Simulation summary

m-HfO$_{2}$, $\mathrm{H_{i}}$–$\mathrm{La_{Hf}}$ complex, charge -1, spin 1/2, about C1 symmetry, nucleus: Hf with 7 O at 2.07 to 2.27 Å, 3.15 Å from the atom with the most spin; DD-PBE0 on HSE06 geometries (remark: hardly checked against measurements for such a metal; this charge is never the stable one; the orbital term is left out, and may be large; the isotropic part lacks core polarization); isotropic ¹⁷⁷Hf hyperfine coupling a -18.7 MHz; axial ¹⁷⁷Hf hyperfine coupling b (A∥ = a + 2b) 6.72 MHz
amorphous InGaZnO4 of low density (5.53 g/cm³), O atom (neighbours Ga at 1.80 Å (which has 4 O), Ga at 1.90 Å (4 O), Zn at 2.01 Å (5 O); 3.42 Å from the defect) at an O vacancy holding two H (charge 0; as two H on metals; the missing O was bonded to 4 In; nearest metals In at 2.1 Å, In at 2.3 Å, In at 2.3 Å, In at 2.5 Å and Zn at 3.5 Å); r²SCAN (remark: such values missed their lab check; a learned potential made the glass; the structure isn't a minimum in HSE06); quadrupole coupling C_Q of ¹⁷O 5.14 MHz; field-gradient asymmetry η 0.69
reaction Al(CH3CH(CH3)O)(N(CH3)2)2* → Al(N(CH3)2)2* + CH3CH(CH3)O* on Al-terminated γ-TiAl(110); RPBE//rev-vdW-DF2 (remark: this method puts whole depositions too far uphill); reaction energy (each species adsorbed separately) -0.18 eV
TiCl4 adsorbed on GaAs(100)-(2×2), ending in As-S pairs, coverage 0.78 per nm², intact; ωB97M-V//r2SCAN+rVV10 (remark: not checked against measurements); adsorption energy (negative if bound) -0.70 eV
beta-Si$_{3}$N$_{4}$ in P6$_{3}$/m, $\mathrm{O_{i}}$–$\mathrm{Ge_{Si}}$ complex, charge 0, atom: N with 1 O at 1.51 Å, 2 Si at 1.77 to 1.83 Å and 1 Ge at 1.88 Å, 1.5 Å from the defect; HSE06 ΔSCF on r2SCAN geometries (remark: such values missed their lab check); core-level N 1s binding-energy shift (relative to the same site in the perfect crystal) 2.38 eV; core-level N 1s binding-energy shift (relative to the mean over N's sites in the perfect crystal) 2.48 eV
layered hexagonal GaN doped with 8.33 cat% La, held flat, clamped to the wurtzite phase's (0001) plane at +2% biaxial strain, one quasi-random Ga44La4N48 cell; r²SCAN (remark: not checked against measurements); energy relative to the wurtzite film 427.8 meV per formula unit
Ba-doped monoclinic Hf$_{0.5}$Zr$_{0.5}$O$_{2}$ (P21/c) with Ba on 6.25% of cation sites and charge-compensating vacancies on 3.12% of O sites, clamped to the polar phase's (111) plane at -2% biaxial strain, in its own lowest orientation, one quasi-random Hf15Zr15Ba2O62 cell; LDA (remark: not checked against measurements); mean static permittivity (at fixed strain) 19.8; static permittivity normal to the film (at fixed strain, with its long axis at about 55° to the film's normal, its twofold axis at about 55° to the film's normal and the normal within its acute angle) 19.7; mean optical permittivity 5.15; lowest principal static permittivity (at fixed strain) 15.8; middle principal static permittivity (at fixed strain) 20.5; highest principal static permittivity (at fixed strain) 23.1
6-atom nickel cluster on the (0001) surface of cobalt, unreacted with the surface; r2SCAN+rVV10 (remark: this method missed its lab check); energy of the heaped or upright form less the flat-lying form 1.38 eV
bare Mo(110) surface, reaction [C4H9S]* + TaCl5 → Cl* + [C4H9S]TaCl4* at a full inhibitor layer of butanethiol (bound by BuSH → C4H9S* + ½ H2; 5.9 per nm²), less one molecule per cell,, 1.54 nm² cell, gas at 10 Pa; transition-state theory on rev-vdW-DF2//r2SCAN+rVV10 (remark: not checked against measurements; from a constrained structure, not a true saddle; other bonds change too; the top may be a constrained point on the way into the layer; with estimated vibrations); log10 of the reverse rate constant in s⁻¹ (400 °C) -5.6
*CO$_{2}$ → *CO + *O over Ru(10-11); r2SCAN+rVV10//rev-vdW-DF2 (remark: the same calculation in rev-vdW-DF2 missed its lab check); activation barrier from the adsorbed reactant 0.35 eV; energy of the transition state relative to the gas-phase reactant -0.79 eV
Ir(acac)(CO)2 adsorbed on Ir(211), acac: acetylacetonate; rev-vdW-DF2; longest Ir-C bond length within the adsorbate 2.11 Å
one Ag-for-Si substitution 4.4 Å deep in tetragonal MoSi$_{2}$(112) with Si termination; BEEF-vdW on rescaled rev-vdW-DF2 geometries (remark: the same calculation in rev-vdW-DF2 missed its lab check on pure metals); substitution energy (Ag taken from solid Ag, Si returned to solid Si) 3.21 eV
gas-phase reaction AsH2(OEt) → AsH + EtOH; PBE0-D3(BJ) (remark: not checked against measurements); reaction enthalpy at 298 K 134.6 kJ/mol; reaction entropy at 298 K and 1 bar 153 J/(mol K)
EtOH adsorbed on a free monolayer of MoS2, with one top S in 16 missing, coverage 0.72 per nm², intact; r2SCAN+rVV10 (remark: not checked against measurements); adsorption energy (negative if bound) -0.36 eV
GaSb in F-43m, intrinsic stacking fault on (111), with 10×10²⁰ free holes per cm³; r²SCAN (remark: not checked against measurements); fault energy 45.7 mJ/m²
isolated Ar⁰–Ru⁰ atom pair, lowest electronic state found; scalar-relativistic r2SCAN; highest occupied orbital energy (0.6 Å apart) -5.53 eV; highest occupied orbital energy (0.7 Å apart) -5.84 eV; highest occupied orbital energy (0.8 Å apart) -5.55 eV; highest occupied orbital energy (0.9 Å apart) -5.09 eV; highest occupied orbital energy (1 Å apart) -4.84 eV; highest occupied orbital energy (1.1 Å apart) -4.92 eV